At the DFT-r2SCAN level, polar orthorhombic HfO2 with Ce substituting for 6.25% of the cations ((001) film, +2% biaxial strain, Hf30Ce2O64 SQS cell, single domain, axis 1 = long axis, axis 3 ∥ P (fluorite reference)) (remark: not checked against measurements) shows an elastic constant C44 of 87 GPa, an elastic constant C55 of 60 GPa and an elastic constant C66 of 101 GPa.

According to DFT-PBEsol, polar orthorhombic HfO2 with Sn substituting for 3.12% of the cations (fully relaxed, one Hf31SnO64 special quasirandom structure (SQS), single-domain, x_1 along the long axis and x_3 along P, with P referenced to fluorite) (remark: not checked against measurements) has an elastic constant C44 of 91 GPa, an elastic constant C55 of 90 GPa and an elastic constant C66 of 132 GPa.

At the DFT (LDA) level, Hf0.5Zr0.5O2 in the polar orthorhombic (Pca2₁) phase with anion-site N (3.12%) and compensating vacancies on 1.56% of the O sites ((001) film, 0% biaxial strain, Hf16Zr16O61N2 SQS cell, single domain, axis 1 = long axis, axis 3 ∥ P (fluorite reference)) (remark: not checked against measurements) shows an elastic constant C44 of 86 GPa, an elastic constant C55 of 92 GPa and an elastic constant C66 of 126 GPa.

At the r2SCAN+rVV10 level, polar orthorhombic (Pca21) ZrO2 with Ce on 6.25% of the cation sites ((111) film at -2% biaxial strain, one quasi-random Zr30Ce2O64 cell, single domain, axis 1 the long one and 3 along the polarization as counted from fluorite) (remark: not checked against measurements) shows an elastic constant C44 of 87 GPa, an elastic constant C55 of 92 GPa and an elastic constant C66 of 127 GPa.